First-principles data

PBEsol against the same mixture relaxed again run on CuNbSe₂ (space group #58), compare: mixture finished: PBEsol decomposition energy ΔE_decomp (compound minus competing-phase mixture) = 44 meV/atom